Computed values

gas-phase reaction AlH2(NiPr2) → AlH2 + NiPr2 by a collision-limit estimate on ωB97M(2)//PBE0-D3(BJ) (remark: not checked against measurements) -> log₁₀ of the upper-bound high-pressure-limit rate coefficient in s⁻¹ at 200 °C -24.4, log₁₀ of the upper-bound high-pressure-limit rate coefficient in s⁻¹ at 300 °C -16.9, log₁₀ of the upper-bound high-pressure-limit rate coefficient in s⁻¹ at 400 °C -11.5
gas-phase reaction Pt(CH3)2(cod) → Pt(cod) + C2H6, cod: 1,5-cyclooctadiene by RPBE//PBE0-D3(BJ) (remark: not checked against measurements) -> reaction enthalpy at 298 K 114.0 kJ mol⁻¹
melt-quenched amorphous InGaZnO₄ (quench rate 270 K/ps), O atom (bonded to 2 In, 1 Ga and 1 Zn; 2.66 Å from the defect) at an O vacancy holding two H (charge 0; as two H on metals; the missing O was bonded to 2 Ga and 1 Zn; nearest metals Zn at 1.8 Å, Ga at 2.0 Å, Ga at 2.2 Å, In at 3.6 Å and Zn at 3.7 Å) by HSE06 on r2SCAN geometries (remark: such values missed their lab check; a learned potential made the glass; includes a lasting rearrangement of the glass; the sign means little, as η is near 1) -> ¹⁷O quadrupole coupling constant (C_Q) 2.33 MHz
bare W(110) versus amorphous Si₃N₄ with 4.3 NH₂ and 4.3 NH per nm², initial uptake of tetrakis(dimethylamido)hafnium after the inhibitor p-toluidine (100 Pa; a layer with a one-molecule gap in each cell wherever it stays), precursor pressure at the surface 10 Pa by transition-state theory on r2SCAN+rVV10 (no better than guessing on published processes) (remark: this method missed its lab check on sticking probabilities; first steps on ideal surfaces, not a film's selectivity; one patch of a glass that a learned potential made; the slab has a lower form; this approach missed its lab check on selectivity; uptake on W(110) may be too low) -> log10 of the relative uptake rate on W(110) versus Si₃N₄ at 150 °C 0.5, log10 of the relative uptake rate on W(110) versus Si₃N₄ at 250 °C 0.2, log10 of the relative uptake rate on W(110) versus Si₃N₄ at 350 °C 0.1
6-atom Ti cluster on CH₃-terminated Si(111), with one CH₃ per top-layer Si atom, most stable 3D or vertical isomer by r2SCAN+rVV10 (remark: may include a change of the surface itself) -> d_min(Ti-Ti) in the cluster 2.40 Å, nearest-neighbour distance to surface H 2.11 Å, Bader charge transfer from the cluster to the support (positive when the cluster loses electrons) 0.55 e, total Hirshfeld spin moment of the cluster 3.9 μ_B, cluster adhesion energy referenced to the unrelaxed gas-phase cluster in its supported shape (positive means bound) 1.25 eV
rhombohedral LaAlO3 (R-3c), Cl on O's site by DD-RSH-CAM -> closest chlorine–aluminum distance, charge state +1 2.22 Å, off-center distance of the Cl dopant, charge state +1 0.12 Å
Mo(NO) adsorbed on Mo(111) by RPBE//rev-vdW-DF2 (remark: the same calculation in rev-vdW-DF2 missed its lab check; some starts fell apart, so it may be short-lived) -> formation energy w.r.t. Mo(s) + NH₃(g) + H₂O(g) + H₂(g) 1.60 eV
Ru(tmm)(CO)3 adsorbed on Ru(0001), tmm: trimethylenemethane by RPBE//rev-vdW-DF2 (remark: the same calculation in rev-vdW-DF2 missed its lab check on binding energies; some starts fell apart, so it may be short-lived) -> free energy of adsorption with harmonic vibrational contributions at 200 °C and 10 Pa 0.26 eV, free energy of adsorption with harmonic vibrational contributions at 300 °C and 10 Pa 0.55 eV, free energy of adsorption with harmonic vibrational contributions at 400 °C and 10 Pa 0.84 eV
bare (010)-oriented β-Ga₂O₃ surface, surface Ga atom (bonded to 3 O, and to C of the adsorbate; 0.1 Å below the adsorbate-free surface's top heavy atom) beside reacted hexafluoroacetylacetone (enol) (split into C5HF6O2 (on Ga and O) and H (on O)), θ = 0.73 nm⁻² by r2SCAN+rVV10 (remark: the surface is metastable, as it has a lower form; other products may be lower) -> shortest Ga-O bond distance 1.80 Å, distance from Ga to its farthest bonded O neighbor 1.92 Å, Ga–C bond length to the adsorbate 2.01 Å
Si(001) 2×1 surface with the first layer replaced by Ge, without co-adsorbates, reaction SnH2* → Sn* + H2(g) (elimination from an adsorbed fragment; the group's H leaves with one of its own H atoms) bridging neighbouring atoms of two dimers in one row (Ge and Ge), cell cross-section 2.36 nm² parallel to the surface by r2SCAN+rVV10 (remark: not checked against measurements; the surface rearranged as it relaxed) -> activation barrier relative to the start of the reaction pathway 0.86 eV, activation energy of the reverse reaction starting from the adsorbed products 1.03 eV
Pt₅AlP (P4/mmm), r2SCAN lattice parameters and atomic positions by r2SCAN+SOC -> v_F (Fermi-surface average) 7.21 ×10⁵ m/s
Mg adatom on a free-standing 1T-SnS₂ monolayer containing a single top-layer S vacancy, adatom site after deposition from below by r2SCAN+rVV10 (remark: this method missed its lab check) -> z − z_mid, with z_mid the mid-plane of the sheet -2.68 Å